[PBE] In2AlGaMg2O8 in No. 6: average nearest-neighbor distance around Ga (CN = 5) = 1.966 angstrom, average nearest-neighbor distance around Al (CN = 5) = 1.893 angstrom